BiGeTe₃ in #36, temperature: 900, bands: hse06, doping: 20
functional: Boltzmann transport with scattering in proportion to the density of states (r2SCAN's bands fitted to HSE06's, with spin-orbit coupling)
Seebeck coefficient at 900 K and an electron concentration of 10²⁰ cm⁻³ with a scattering rate proportional to the density of states: 20 μV/K
thermoelectric power for 10²⁰ holes/cm³ at 900 K in the DOS scattering model: 53 μV/K